Simulation summary

Within RPBE ΔSCF on r2SCAN+rVV10 geometries, a surface Ta atom (bonded to 5 N, and to F of the adsorbate; 0.5 Å below the adsorbate-free surface's top heavy atom; one of 4 alike) beside reacted SF6 (split into F2S (on Ta) and 4 × F (on Ta)) on distorted cubic TaN(100) without adsorbates (adsorbed at a surface density of 0.65 × 10¹⁴ per cm²) (remark: its lab check passed, but had no case like this; the thin slab distorts; the surface is metastable, as it has a lower form; the slab is probably too thin, so it may be 0.4 eV off; other products may be lower) is found to have a XPS chemical shift of Ta 4f7/2 from the substrate component of 0.23 eV.